Compound & Space group & System & Functional & Remark & Result \\
\hline
reaction Si2H6* → 2 SiH3* on Si-terminated ZrSi2(021) (axes c < a < b) & - & - & optB88-vdW//rev-vdW-DF2 & the same calculation in rev-vdW-DF2 missed its lab check; a pose with a barely broken bond is lower; DFT didn't follow the whole path & reaction barrier measured from the adsorbed reactant 0.10 eV \\
Pca2₁ Hf0.5Zr0.5O2 with 6.25% Y on cation sites, compensated by vacancies on 1.56% of O sites & - & (111) film at 0% biaxial strain, one quasi-random Hf15Zr15Y2O63 cell & r2SCAN+rVV10 & not checked against measurements & mean static k value at fixed strain 22.9; film k value (static, out-of-plane, fixed strain) 22.6; ⟨ε∞⟩ 4.82; long-axis (a) static dielectric constant, strain-clamped 19.9; static dielectric constant along b at fixed strain 24.1; εc at fixed strain (static, polar axis) 24.7 \\
pair of neutral Y and Nb atoms in vacuum & - & lowest electronic state found & scalar-relativistic r2SCAN & - & HOMO energy at 1.4 Å -3.86 eV; HOMO energy at 1.5 Å -3.64 eV; HOMO energy at 1.6 Å -3.26 eV; HOMO energy at 1.8 Å -2.84 eV; HOMO energy at 2 Å -3.44 eV; HOMO energy at 2.2 Å -3.71 eV \\
ZnGaInO4 & P2/m & Pt_Ga center, Ga and Zn ordered in rows, charge +2, spin 1/2, about C1 symmetry, nucleus: Ga with 5 O at 1.85 to 2.17 Å, 3.45 Å from the atom with the most spin & r2SCAN on HSE06 geometries & the isotropic part lacks core polarization; in a test radical the isotropic part was over 25% off the all-electron value & isotropic hf interaction constant a of ⁶⁹Ga 33.1 MHz; Ga-69 dipolar hyperfine constant A_dip (A∥ = A_iso + 2A_dip) 7.11 MHz \\